Simulation summary

Compound; Case; Functional; Average P adatom–substrate bond length [Å]; Average bond length between P in the topmost layer and the host atoms [Å]
clean InAs(110) surface; reaction P (adatom) + As (top layer) → P (top layer) + As (adatom) (incorporation of an adatom), slab model with a 1.57 nm² lateral cell; r2SCAN+rVV10; 2.56; 2.52